compound  space group  case  theory  result
Zr$_{2}$VAl$_{3}$  R$\bar{3}$m  Ge substitutional on Al, 1/12 substitution  LDA  mean density of states in a window of roughly ±0.4 eV centred on E$_{F}$ 0.916 states/eV per atom
Y2Pd5Si2  P4/mmm  Sn substituting for Si, 1 in 8  HSEsol  mean density of states in a window of roughly ±0.4 eV centred on E$_{F}$ 0.264 states/eV per atom
Ba$_{2}$CoZnN  P4/mmm  Fe substitutional on Zn, 1/6 substitution  GGA-PBEsol  mean density of states in a window of roughly ±0.4 eV centred on E$_{F}$ 0.691 states/eV per atom; spin polarization near E$_{F}$ -13.81 %; largest on-site spin moment 2.574 Bohr magnetons
CaPdAu  C2/m  -  r²SCAN  mean density of states in a window of roughly ±0.4 eV centred on E$_{F}$ 0.338 states/eV per atom
Y2IrIn  P4/mmm  neutral Y-on-Ir antisite, 32-atom cell  r2SCAN+SOC  mean density of states in a window of roughly ±0.4 eV centred on E$_{F}$ 0.582 states/eV per atom
Y3MoC3  Cmcm  neutral Y vacancy (site 2 of 2), 28-atom cell  GGA-PBEsol  mean density of states in a window of roughly ±0.4 eV centred on E$_{F}$ 0.320 states/eV per atom
Mo$_{2}$GaC  R3m  Si substitutional on C, 1/7 substitution  GGA-PBEsol  mean density of states in a window of roughly ±0.4 eV centred on E$_{F}$ 0.556 states/eV per atom
NbFe$_{8}$Al$_{3}$  P3m1  neutral Nb antisite on the Al site (next to 3 Al, 12 Fe and 1 Nb), 36-atom simulation cell  r²SCAN  mean density of states in a window of roughly ±0.4 eV centred on E$_{F}$ 0.653 states/eV per atom; spin polarization near E$_{F}$ -11.26 %; net μ$_{spin}$ per cell 49.29 Bohr magnetons; largest on-site spin moment 2.445 Bohr magnetons